Computed values

GaAs, nearest-neighbor In_Ga–C_As pair by HSE06 → association energy (Fermi energy at the valence band edge, isolated defects minus complex) 0.11 eV, association energy (Fermi energy at mid-gap, isolated defects minus complex) 0.11 eV, association energy (Fermi energy at the conduction band edge, isolated defects minus complex) 0.11 eV, association energy (neutral defects, isolated defects minus complex) 0.11 eV